DFT results

Ge3Cd3STe5 [No. 47] | PBE (remark: doubtful) | DOS near EF (about ±0.4 eV): 0.143 states/eV per atom
ordered Sn0.5Ge0.5Se [No. 166], +1.8% shear deformation between [11-20] and [1-100] | PBE | E_strain: 0.920 meV/atom | σ_shear: 0.669 GPa
CoBrCl, sheet, +1.5% biaxial strain in its plane | HSEsol | calculated band gap: 3.19 eV
NbVN2 [No. 25], under biaxial strain of +1.6% in the (001) plane, other dimensions fixed | AM05 | DOS near EF (about ±0.2 eV): 0.133 states/eV per atom
ScCl3, two-dimensional (2D) nanosheet | PBE | E_vac − E_VBM: 8.20 eV
Ga5AlSb6 [No. 156], +1.5% biaxial strain parallel to (11-20) | PET-OMAD-S+D3(BJ) (machine-learned potential) | E_strain: 4.134 meV/atom | mean in-plane stress σ∥ (positive = tensile): 1.569 GPa
cubic perovskite CsPbBr3, under biaxial strain of +2% in the (111) plane, other dimensions fixed | PET-OMat-S (machine-learned potential) | E_strain: 4.112 meV/atom | mean in-plane stress σ∥ (positive = tensile): 0.730 GPa
ordered W0.25Mo0.75S1.5Se0.5 [No. 8] | r2SCAN+D3(BJ) (remark: doubtful) | electron effective mass: 0.59 m_e
TaW2Mo [No. 10], under biaxial strain of +2.25% in the (001) plane, other dimensions fixed | PBEsol | DOS near EF (about ±0.2 eV): 0.404 states/eV per atom | mean Fermi velocity ⟨vF⟩: 7.147 10⁵ m/s | E_strain: 30.38 meV/atom | mean in-plane stress σ∥ (positive = tensile): 12.97 GPa
Hf4ZrCN4 [No. 160] | PW91 | DOS near EF (about ±0.2 eV): 0.314 states/eV per atom
ordered Hf0.5Zr0.5SiO4 [No. 119] | PBE | unit-cell parameter a: 6.649 Å | cell length c: 6.018 Å | density ρ: 5.666 g/cm^3 | nearest-neighbor distance averaged over all atoms: 1.723 Å | smallest first-neighbour distance of hafnium: 2.135 Å | d_max from Hf to its first coordination shell: 2.269 Å
NbOBrI, two-dimensional (2D) nanosheet, +1.5% equibiaxial in-plane strain | PBE | E_vac − E_VBM: 5.28 eV
Li2MgSi2O6 [No. 148], under 3 GPa pressure | PBE+D3 | directional harmonic mean hole mass ⟨1/mh*⟩⁻¹: 2.572 m_e
KPbIClBr [No. 47] | PET-MAD-S 1.6 (machine-learned potential) | ΔHf: -1.44 eV per atom
Ge2Pb3C3Sn2 [No. 160] | SevenNet-l3i5 (machine-learned potential) (remark: doubtful: it relaxed to a cell whose proportions differ from the given one's by over 8%) | ΔHf: 0.89 eV per atom
WMoO6 [P4mm] | PET-MAD-S 1.6 (machine-learned potential) | volume per atom: 14.1 Å³/atom
Pb3Si7 [I-4m2], on the lattice of Sn3Si7 | r2SCAN | nearest-neighbor distance averaged over all atoms: 2.456 Å | average Pb-site bond length (4 nearest neighbors): 2.786 Å
layered LiCoO2, +1.5% [0001] uniaxial strain | PET-OMAD-S (machine-learned potential) | lowest optical-branch frequency at the BZ center (negative for an imaginary mode): 229.5 cm⁻¹
HgGe2Br6 [P-3m1] | rSCAN (remark: doubtful: it includes the strain energy of another functional's geometry) | ΔHf: -0.66 eV per atom
CaSn3O4, sheet, +3% biaxial strain in its plane | PBEsol+D3(BJ) (remark: doubtful) | electron affinity (EA): 2.48 eV
Pt2ReGa [No. 225], same cell size and shape as Pt2MnGa | PBEsol | nearest-neighbor distance averaged over all atoms: 2.656 Å | average Re-site bond length (8 nearest neighbors): 2.656 Å
ordered KBr0.5I0.5 [No. 123] | LDA | bulk modulus B: 24 GPa
TaNbO5 [No. 26], +1.2% biaxial strain parallel to (010) | PET-MAD-S 1.6 (machine-learned potential) | volume per atom: 18.2 Å³/atom
InSb [No. 123], initial structure: P4/mmm | optB88-vdW | DOS near EF (about ±0.2 eV): 0.541 states/eV per atom | mean Fermi velocity ⟨vF⟩: 8.882 10⁵ m/s